Simulation summary

Q: What does rev-vdW-DF2 give for SrN2 (I4/mmm)?
A: The ΔHf is -0.67 eV/atom.

Task: estimate the r²SCAN result for La₂ScBi₃Te₂ (I4/mmm, no. 139).
Answer: ΔHf -1.24 eV/atom

Q: What does r2SCAN+rVV10 give for BaSrNCl (R3m, no. 160)?
A: The ΔHf is -1.70 eV/atom.

Q: What does r2SCAN+rVV10 give for Ca₃SbAs (R3̄, no. 148)?
A: The ΔHf is -1.22 eV/atom.

Q: What does r2SCAN+rVV10 give for BiF3 (R-3)?
A: The ΔHf is -2.55 eV/atom.
When BiF3 (cubic, Fm-3m) is measured, the formation enthalpy is -904 kJ/mol.

Task: estimate the r²SCAN result for SrCaTl₁₄ (P4/mmm, no. 123).
Answer: ΔHf -0.13 eV/atom

Task: estimate the r2SCAN+rVV10 result for LiUO₂(BO₃) (P1, no. 1).
Answer: ΔHf -2.90 eV/atom

Q: What does r²SCAN give for Rb2HgF4 (I4/mmm)?
A: The ΔHf is -2.38 eV/atom.

Task: estimate the r²SCAN result for Ba₆P₂NCl₃ (C2/m, no. 12).
Answer: ΔHf -1.81 eV/atom

Task: estimate the r2SCAN+rVV10 result for TlCuTe2 (I-42d).
Answer: ΔHf -0.14 eV/atom
Experiment gives TlCuTe2 (phase not stated) a formation enthalpy of -72.6 kJ/mol (298 K, EMF).

Task: estimate the r²SCAN result for OsSiS (Pmn2₁, no. 31).
Answer: ΔHf -0.42 eV/atom

Q: What does r²SCAN give for Sb₂O₂ICl (P1̄, no. 2)?
A: The ΔHf is -1.10 eV/atom.

Q: What does r2SCAN+rVV10 give for NdIrPt2Be2 (Pmma)?
A: The ΔHf is -0.92 eV/atom.

Task: estimate the r²SCAN result for LaPdBi₂ (P4/nmm, no. 129).
Answer: ΔHf -0.80 eV/atom

Task: estimate the r²SCAN result for K₂PdH₄ (I4/mmm, no. 139).
Answer: ΔHf -0.36 eV/atom

Task: estimate the r2SCAN+rVV10 result for KLiGa₂Sb₂ (P3m1, no. 156).
Answer: ΔHf -0.46 eV/atom

Q: What does r²SCAN give for lutetium monoxide (Fm3̄m, no. 225)?
A: The ΔHf is -2.83 eV/atom.

Q: What does r²SCAN give for double perovskite Sr₂MgTeO₆ (I4/m, no. 87)?
A: The ΔHf is -2.55 eV/atom.

Task: estimate the r²SCAN result for La₂Mg₃Al (P6₃/mmc, no. 194).
Answer: ΔHf -0.22 eV/atom

Q: What does DFT-LDA give for Ac₂PI (R3̄m, no. 166)?
A: The ΔHf is -1.39 eV/atom.

Q: What does HSE06+D3 give for (NH₄)₂PdCl₄ (P422, no. 89)?
A: The ΔHf is -0.72 eV/atom.
When (NH4)2PdCl4 (P4/mmm) is measured, the formation enthalpy is -0.5921 eV/atom.

Q: What does r2SCAN+rVV10 give for CaZnI (P3̄m1, no. 164)?
A: The ΔHf is -0.96 eV/atom.

Q: What does r²SCAN give for ScRh2Be3 (P6/mmm)?
A: The ΔHf is -0.58 eV/atom.

Task: estimate the optB86b-vdW result for NH₄Cl₃ (P4̄2m, no. 111).
Answer: ΔHf -0.53 eV/atom

Q: What does r²SCAN give for Pb₂(BO₃)F (R3, no. 146)?
A: The ΔHf is -2.00 eV/atom.

Q: What does r2SCAN+rVV10 give for Sn₄As₃ (R3̄m, no. 166)?
A: The ΔHf is -0.09 eV/atom.

Task: estimate the GGA-PBEsol result for Ca7NiGe (P-6m2).
Answer: ΔHf -0.19 eV/atom

Task: estimate the r²SCAN result for Sc₄Sn₃ (I4̄3d, no. 220).
Answer: ΔHf -0.72 eV/atom

Task: estimate the r2SCAN+rVV10 result for thallium bismuth selenide (R3̄m, no. 166).
Answer: ΔHf -0.51 eV/atom

Q: What does r²SCAN give for KLaTi₂O₆ (R3, no. 146)?
A: The ΔHf is -3.31 eV/atom.

Q: What does HSE06+D3 give for orthorhombic lithium thioindate?
A: The ΔHf is -1.10 eV/atom.

Task: estimate the r2SCAN+rVV10 result for Sr₄Ga₃GeN₂ (Pm, no. 6).
Answer: ΔHf -0.75 eV/atom